Computed values

[r2SCAN+D3(BJ)] InSnSb (P6₃mc), -2.4% uniaxial strain along [0001]: volume = 29.0 Å³/atom